Simulation summary

At the level of a mean-field microkinetic model on optB88-vdW//rev-vdW-DF2 (worse than guessing on published processes), the three-pulse thermal ALD process for CoSi2 with CoH(PF3)4 first, SiHCl3 second and H2 third on Si-terminated CoSi2(111) (doses: 10 Pa for 2 s then 100 Pa for 10 s then 100 Pa for 10 s, with 5 s purges) (remark: this model missed its lab check; growth from the precursor alone may be false; some by-products' volatility is assumed; no growth of CoSi2; that may be false, as this functional puts deposition too far uphill) shows a net growth per cycle (GPC) of Co at 100 °C of 0.00 atoms/nm², a net growth per cycle (GPC) of Si at 100 °C of 0.00 atoms/nm², a net growth per cycle (GPC) of Co at 200 °C of 0.00 atoms/nm² and a net growth per cycle (GPC) of Si at 200 °C of 0.00 atoms/nm².